{"compound": "wurtzite AlN", "space_group": "P63mc", "system": "vanadium (V, which isn't a vacancy) on Al's site, net spin 1 μB at charge +1 and 2 μB at charge 0", "method": "r2SCAN", "remark": "such energies were too low in their lab check", "vertical emission energy for radiative electron capture at charge state +1 [eV]": 2.14, "vertical photoionisation energy for electron release from charge state 0 [eV]": 3.65, "vertical emission energy for radiative hole capture at charge state 0 [eV]": 1.26, "E_abs for hole photoemission to the valence band from q = +1 (vertical) [eV]": 2.77}
{"compound": "HfZrO₄", "space_group": "Pc, monoclinic", "system": "silicon-for-hafnium substitution adjacent to an oxygen vacancy, at an O site coordinated by 2 Hf and 1 Zr (mean distance 2.11 Å), magnetic moment 1 μB in charge state +1 and 0 μB in charge state 0, metastable configuration in charge state +1", "method": "r2SCAN", "remark": "it has rearranged away from the named sites; one charge is never the lowest (negative U); the host also self-traps holes; such energies were too low in their lab check", "vertical emission energy for radiative hole capture at charge state 0 [eV]": 0.70, "E_abs for hole photoemission to the valence band from q = +1 (vertical) [eV]": 3.42}
{"compound": "baddeleyite-type HfO₂", "system": "silicon-for-hafnium substitution adjacent to an oxygen vacancy, O site surrounded by 3 Hf atoms averaging 2.08 Å away, m_tot(q = +2) = 0 μB, m_tot(q = +1) = 1 μB", "method": "DD-r²SCAN", "remark": "one charge is never the lowest (negative U); the host also self-traps holes; such values missed their lab check", "vertical emission energy for radiative hole capture at charge state +1 [eV]": 3.21, "E_abs for hole photoemission to the valence band from q = +2 (vertical) [eV]": 6.06}
{"compound": "cubic Sc₂O₃", "system": "oxygen vacancy, M_tot = 1 μ_B at q = +1, M_tot = 0 μ_B at q = 0", "method": "r2SCAN", "remark": "such energies were too low in their lab check", "vertical emission energy for radiative electron capture at charge state +1 [eV]": 0.21, "vertical photoionisation energy for electron release from charge state 0 [eV]": 1.76, "vertical emission energy for radiative hole capture at charge state 0 [eV]": 2.68, "E_abs for hole photoemission to the valence band from q = +1 (vertical) [eV]": 4.23}
{"compound": "beta-Ga₂O₃", "space_group": "C2/m, monoclinic", "system": "carbon-for-oxygen substitution adjacent to an oxygen vacancy, O sites: CN = 3 to Ga, d_avg = 1.91 Å, and CN = 4 to Ga, d_avg = 2.01 Å, M = 1 μB (q = +1), 0 μB (q = 0), metastable at q = +1", "method": "HISS", "remark": "one charge is never the lowest (negative U); the host also self-traps holes; such values missed their lab check", "vertical emission energy for radiative hole capture at charge state 0 [eV]": 1.67, "E_abs for hole photoemission to the valence band from q = +1 (vertical) [eV]": 4.58}
{"compound": "diamond-cubic Ge", "system": "substitutional nitrogen impurity adjacent to a substitutional tin impurity, M_tot = 0 μ_B at q = +1, M_tot = 1 μ_B at q = 0", "method": "HISS", "remark": "such values missed their lab check", "vertical emission energy for radiative electron capture at charge state +1 [eV]": 0.44, "vertical photoionisation energy for electron release from charge state 0 [eV]": 0.51, "vertical emission energy for radiative hole capture at charge state 0 [eV]": 0.55, "E_abs for hole photoemission to the valence band from q = +1 (vertical) [eV]": 0.62}
{"compound": "anatase (TiO₂)", "system": "iron-for-titanium substitution, M_tot = 3 μ_B at q = +1, M_tot = 4 μ_B at q = 0", "method": "HISS", "remark": "the same atoms are lower as another defect; such values missed their lab check", "vertical emission energy for radiative electron capture at charge state +1 [eV]": 2.23, "vertical photoionisation energy for electron release from charge state 0 [eV]": 4.42}
{"compound": "baddeleyite (ZrO₂)", "system": "arsenic-for-oxygen substitution, O site type: 3 × Zr at mean 2.09 Å, spin polarization 0 μB at q = +3 and 1 μB at q = +2, metastable minimum used for q = +3", "method": "HSE06", "remark": "it has rearranged away from the named sites; one charge is never the lowest (negative U); such energies were too low in their lab check", "vertical emission energy for radiative electron capture at charge state +3 [eV]": 0.99, "vertical photoionisation energy for electron release from charge state +2 [eV]": 3.97}
{"compound": "α-Al₂O₃", "space_group": "R3̄c, rhombohedral", "system": "tungsten-for-aluminum substitution, M_tot = 1 μ_B at q = +2, M_tot = 2 μ_B at q = +1", "method": "HISS", "remark": "a lower state was found; such values missed their lab check", "vertical emission energy for radiative electron capture at charge state +2 [eV]": 4.54, "vertical photoionisation energy for electron release from charge state +1 [eV]": 7.08, "vertical emission energy for radiative hole capture at charge state +1 [eV]": 2.37, "E_abs for hole photoemission to the valence band from q = +2 (vertical) [eV]": 4.91}
{"compound": "monoclinic InGaZnO₄", "space_group": "P2/m, monoclinic", "system": "aluminum-for-gallium substitution adjacent to a zinc vacancy, ordered cation arrangement, net magnetization 1 μB (q = -1), 0 μB (q = -2)", "method": "HSE06", "remark": "one charge is never the lowest (negative U); such energies were too low in their lab check", "vertical emission energy for radiative electron capture at charge state -1 [eV]": 0.48, "vertical photoionisation energy for electron release from charge state -2 [eV]": 2.64, "vertical emission energy for radiative hole capture at charge state -2 [eV]": 0.38, "E_abs for hole photoemission to the valence band from q = -1 (vertical) [eV]": 2.54}
{"compound": "cubic BN", "space_group": "F4̄3m, cubic", "system": "boron-on-nitrogen antisite defect, M_tot = 1 μ_B at q = +1, M_tot = 2 μ_B at q = 0", "method": "DD-r²SCAN", "remark": "the spin is unsure; such values missed their lab check", "vertical emission energy for radiative electron capture at charge state +1 [eV]": 3.66, "vertical photoionisation energy for electron release from charge state 0 [eV]": 5.85, "vertical emission energy for radiative hole capture at charge state 0 [eV]": 0.83, "E_abs for hole photoemission to the valence band from q = +1 (vertical) [eV]": 3.02}
{"compound": "3C-SiC", "space_group": "F4̄3m, cubic", "system": "cobalt-for-silicon substitution, spin-polarized, total moment 1 μB at charge state 0 and 2 μB at charge state -1, not the lowest-energy structure but a metastable one at charge state -1", "method": "HSE06", "remark": "such energies were too low in their lab check", "vertical emission energy for radiative electron capture at charge state 0 [eV]": 0.49, "vertical photoionisation energy for electron release from charge state -1 [eV]": 1.16, "vertical emission energy for radiative hole capture at charge state -1 [eV]": 1.06, "E_abs for hole photoemission to the valence band from q = 0 (vertical) [eV]": 1.73}
{"compound": "ZB GaAs", "system": "nitrogen-for-arsenic substitution adjacent to an arsenic vacancy, M_tot = 0 μ_B at q = +1, M_tot = 1 μ_B at q = 0", "method": "HISS", "remark": "one charge is never the lowest (negative U); such values missed their lab check", "vertical emission energy for radiative electron capture at charge state +1 [eV]": 0.13, "vertical photoionisation energy for electron release from charge state 0 [eV]": 1.26, "vertical emission energy for radiative hole capture at charge state 0 [eV]": 0.46, "E_abs for hole photoemission to the valence band from q = +1 (vertical) [eV]": 1.59}
{"compound": "bixbyite In₂O₃", "system": "zinc-for-indium substitution, In site type: 6 × O at mean 2.19 Å, spin polarization 1 μB at q = 0 and 0 μB at q = -1, metastable minimum used for q = 0", "method": "DD-r²SCAN", "remark": "the same atoms are lower as another defect; the host also self-traps holes; such values missed their lab check", "vertical emission energy for radiative hole capture at charge state -1 [eV]": 0.57, "E_abs for hole photoemission to the valence band from q = 0 (vertical) [eV]": 2.67}
{"compound": "rutile SnO₂", "system": "nickel-for-tin substitution, M_tot = 3 μ_B at q = -1, M_tot = 2 μ_B at q = -2", "method": "DD-r²SCAN", "remark": "the spin is unsure; such values missed their lab check", "vertical emission energy for radiative electron capture at charge state -1 [eV]": 0.86, "vertical photoionisation energy for electron release from charge state -2 [eV]": 2.43, "vertical emission energy for radiative hole capture at charge state -2 [eV]": 1.56, "E_abs for hole photoemission to the valence band from q = -1 (vertical) [eV]": 3.13}
{"compound": "β-Si₃N₄", "space_group": "P6₃/m, hexagonal", "system": "oxygen-for-nitrogen substitution adjacent to a nitrogen vacancy, N sites: CN = 3 to Si, d_avg = 1.73 Å, and CN = 3 to Si, d_avg = 1.74 Å, M = 0 μB (q = +2), 1 μB (q = +1), metastable at q = +1", "method": "r2SCAN", "remark": "one charge is never the lowest (negative U); the pair isn't bound at some charges; such energies were too low in their lab check", "vertical emission energy for radiative electron capture at charge state +2 [eV]": 1.67, "vertical photoionisation energy for electron release from charge state +1 [eV]": 3.43, "vertical emission energy for radiative hole capture at charge state +1 [eV]": 1.56, "E_abs for hole photoemission to the valence band from q = +2 (vertical) [eV]": 3.32}